Computed values

Q: What does LDA give for ZnPd<sub>2</sub>Mg in I4/mmm?
A: The density of states within about 0.4 eV of the Fermi energy is 0.267 states/eV per atom.